DFT results

scalar-relativistic PBE0 run on two-atom system of uncharged Os and Ir in free space, lowest electronic state found, spin-unrestricted (remark: unlike r2SCAN's) finished: difference between the numbers of majority- and minority-spin electrons at 1.2 Å = 1, difference between the numbers of majority- and minority-spin electrons at 1.8 Å = 1